We ran optB86b-vdW on an antiparallel bilayer of GaSe-type GaTe in AbbA CbbC stacking (sites lettered from the bottom, anions in capitals) (remark: not checked against measurements) and found that its energy of the valence band top measured from the vacuum level above is -5.038 eV and its EC − E_vac,top is -4.120 eV.
When the etch step *TiF + HCl(g) → *TiF-Cl + H (on 1 O) (HCl splitting its H-Cl bond) on surface-fluorinated rutile TiO2(110) with F coverages of 5.2 nm⁻² (terminal) and 5.2 nm⁻² (bridging) (1.15 nm^2 surface supercell) is calculated with RPBE//r²SCAN+rVV10 (remark: not checked against measurements; sensitive to the slab's thickness; the surface is metastable, as it has a lower form), the energy barrier from the adsorbed state is 1.64 eV, the relative energy of the transition state, with the separated reactants as zero is 1.71 eV, the activation barrier in the reverse direction is 0.24 eV and the overall activation energy, taken as the largest climb from any state to a later one is 1.71 eV.